{"compound": "TiMoSSe3", "space_group": "P3m1", "method": "optB88-vdW", "remark": "doubtful", "mean density of states in a window of roughly ±0.2 eV centred on EF [states/eV per atom]": 0.268}
{"compound": "Mo2Ru2CP3", "space_group": "P3m1", "system": "+1.5% biaxial strain in the (0001) plane", "method": "r2SCAN", "mean density of states in a window of roughly ±0.2 eV centred on EF [states/eV per atom]": 0.579, "strain energy Es [meV atom⁻¹]": 6.471, "average of the two in-plane principal stresses (tension taken as positive) [GPa]": 5.279}
{"compound": "ZrWTi2C4", "space_group": "R-3m", "system": "+3% biaxial strain in the (0001) plane", "method": "LDA (VWN)", "mean density of states in a window of roughly ±0.2 eV centred on EF [states/eV per atom]": 0.338}
{"compound": "HgZn2Se3", "space_group": "Immm", "system": "at 5 GPa", "method": "PBE", "mean density of states in a window of roughly ±0.2 eV centred on EF [states/eV per atom]": 0.354}
{"compound": "Sn3Pb3Si2", "space_group": "Pmm2", "system": "at 0.5 GPa", "method": "PBEsol", "mean density of states in a window of roughly ±0.2 eV centred on EF [states/eV per atom]": 0.185}
{"compound": "CoPtPdNi", "space_group": "Pmmm", "method": "PBEsol", "mean density of states in a window of roughly ±0.2 eV centred on EF [states/eV per atom]": 1.396, "Fermi-surface average of vF [10⁵ m/s]": 2.809, "spin polarization near the Fermi level [%]": -67.60, "maximum spin magnetic moment on a single atom [μB]": 1.909}
{"compound": "LiTi3S6", "space_group": "P-3m1", "method": "r2SCAN", "mean density of states in a window of roughly ±0.2 eV centred on EF [states/eV per atom]": 0.344}
{"compound": "Ge2Ti2Te5", "space_group": "P-3m1", "system": "-1% uniaxial strain along [11-20]", "method": "rev-vdW-DF2", "mean density of states in a window of roughly ±0.2 eV centred on EF [states/eV per atom]": 0.712, "strain energy Es [meV atom⁻¹]": 0.421, "applied uniaxial stress (σ > 0 for tension) [GPa]": -0.583}
{"compound": "RuNiCu", "space_group": "Fmm2", "system": "on the lattice of CoNiCu", "method": "PBE", "mean density of states in a window of roughly ±0.2 eV centred on EF [states/eV per atom]": 1.230, "Fermi-surface average of vF [10⁵ m/s]": 2.910}
{"compound": "iridium(IV) oxide", "space_group": "P42/mnm", "system": "+1.5% biaxial strain in the (001) plane", "method": "vdW-DF-C09", "mean density of states in a window of roughly ±0.2 eV centred on EF [states/eV per atom]": 0.494, "strain energy Es [meV atom⁻¹]": 7.106, "average of the two in-plane principal stresses (tension taken as positive) [GPa]": 6.699}
{"compound": "auricupride (Cu3Au)", "method": "AM05", "mean density of states in a window of roughly ±0.2 eV centred on EF [states/eV per atom]": 0.287, "Fermi-surface average of vF [10⁵ m/s]": 8.853, "VRH shear modulus G [GPa]": 50.75, "E_VRH [GPa]": 138.6, "elastic stiffness constant C11 [GPa]": 197.4, "elastic stiffness constant C12 [GPa]": 158.6, "expt.": "C11 190.7 GPa (single crystal), C12 138.3 GPa (fcc, single crystal, ordered); Cu3Au (fcc, Fm-3m): Young's modulus 114.74 GPa (polycrystal)"}
{"compound": "Ag2Cd", "space_group": "I4/mmm", "method": "vdW-DF-cx", "mean density of states in a window of roughly ±0.2 eV centred on EF [states/eV per atom]": 0.283}
{"compound": "ZrNbCrN3", "space_group": "Imm2", "system": "on the lattice of TaNbCrN3", "method": "PBEsol", "mean density of states in a window of roughly ±0.2 eV centred on EF [states/eV per atom]": 0.456, "spin polarization near the Fermi level [%]": 7.88, "maximum spin magnetic moment on a single atom [μB]": 2.112}
{"compound": "InCu", "space_group": "P4/mmm", "method": "PBE", "mean density of states in a window of roughly ±0.2 eV centred on EF [states/eV per atom]": 0.354, "elastic stiffness constant C11 [GPa]": 74.73, "elastic stiffness constant C12 [GPa]": 77.62, "elastic stiffness constant C13 [GPa]": 68.41, "elastic stiffness constant C33 [GPa]": 85.78, "elastic stiffness constant C44 [GPa]": -7.75}
{"compound": "B2 AlRu", "space_group": "Pm-3m", "system": "-1% uniaxial strain along [111]", "method": "PBEsol", "mean density of states in a window of roughly ±0.2 eV centred on EF [states/eV per atom]": 0.766, "Fermi-surface average of vF [10⁵ m/s]": 5.726, "strain energy Es [meV atom⁻¹]": 1.519, "applied uniaxial stress (σ > 0 for tension) [GPa]": -3.622}
{"compound": "α-zirconium monosilicide", "space_group": "Pnma", "system": "on the lattice of ZrGe", "method": "WC", "mean density of states in a window of roughly ±0.2 eV centred on EF [states/eV per atom]": 0.260}
{"compound": "L12 ScPt3", "space_group": "Pm-3m", "method": "LDA", "mean density of states in a window of roughly ±0.2 eV centred on EF [states/eV per atom]": 0.656, "Fermi-surface average of vF [10⁵ m/s]": 4.057, "VRH shear modulus G [GPa]": 116.7, "E_VRH [GPa]": 302.4, "elastic stiffness constant C11 [GPa]": 361.9, "elastic stiffness constant C12 [GPa]": 190.2}
{"compound": "potassium tetrafluoropalladate(II)", "space_group": "I4/mmm", "method": "PBEsol", "mean density of states in a window of roughly ±0.2 eV centred on EF [states/eV per atom]": 0.221}
{"compound": "LiBiSe3", "space_group": "R-3c", "method": "PBE", "mean density of states in a window of roughly ±0.2 eV centred on EF [states/eV per atom]": 0.633}
{"compound": "SnPtTe4", "space_group": "C2/m", "method": "optB88-vdW", "mean density of states in a window of roughly ±0.2 eV centred on EF [states/eV per atom]": 0.441}
{"compound": "HfPtSe3Te", "space_group": "P3m1", "system": "+2% biaxial strain in the (0001) plane", "method": "PBE+D3(BJ)", "mean density of states in a window of roughly ±0.2 eV centred on EF [states/eV per atom]": 0.204, "strain energy Es [meV atom⁻¹]": 7.991, "average of the two in-plane principal stresses (tension taken as positive) [GPa]": 2.682}
{"compound": "Fe2Co", "space_group": "R32", "method": "LDA", "mean density of states in a window of roughly ±0.2 eV centred on EF [states/eV per atom]": 1.400}
{"compound": "BiO2", "space_group": "P42/mnm", "system": "at 4 GPa", "method": "LAK", "mean density of states in a window of roughly ±0.2 eV centred on EF [states/eV per atom]": 0.350}
{"compound": "In2NAs", "space_group": "R3m", "system": "-3% biaxial strain in the (11-20) plane", "method": "PBE", "mean density of states in a window of roughly ±0.2 eV centred on EF [states/eV per atom]": 0.167, "strain energy Es [meV atom⁻¹]": 16.36, "average of the two in-plane principal stresses (tension taken as positive) [GPa]": -3.865}
{"compound": "Ag2AlSn", "space_group": "P-6m2", "method": "PBEsol", "remark": "doubtful", "mean density of states in a window of roughly ±0.2 eV centred on EF [states/eV per atom]": 0.301}
{"compound": "Sr2In2SnPb", "space_group": "P3m1", "system": "on the lattice of Sr2In2GaPb", "method": "PBE", "mean density of states in a window of roughly ±0.2 eV centred on EF [states/eV per atom]": 0.310}
{"compound": "BeAl", "space_group": "P-6m2", "system": "at 4 GPa", "method": "LDA", "mean density of states in a window of roughly ±0.2 eV centred on EF [states/eV per atom]": 0.389, "Fermi-surface average of vF [10⁵ m/s]": 11.29}
{"compound": "W2MoSi6", "space_group": "Fmmm", "system": "+1.6% uniaxial strain along [010]", "method": "r2SCAN", "mean density of states in a window of roughly ±0.2 eV centred on EF [states/eV per atom]": 0.077}
{"compound": "Sr2CoMoO6", "space_group": "Fm-3m", "method": "PBE", "mean density of states in a window of roughly ±0.2 eV centred on EF [states/eV per atom]": 0.405, "spin polarization near the Fermi level [%]": -93.72, "maximum spin magnetic moment on a single atom [μB]": 2.589}
{"compound": "AlB3N2P2", "space_group": "P3m1", "system": "at 1 GPa", "method": "GFN1-xTB (tight binding)", "mean density of states in a window of roughly ±0.2 eV centred on EF [states/eV per atom]": 0.110}
{"compound": "Ti4Co5Pt", "space_group": "P4/mmm", "method": "PBE", "mean density of states in a window of roughly ±0.2 eV centred on EF [states/eV per atom]": 0.961}
{"compound": "TiMo3CN3", "space_group": "P3m1", "method": "r2SCAN", "mean density of states in a window of roughly ±0.2 eV centred on EF [states/eV per atom]": 0.308}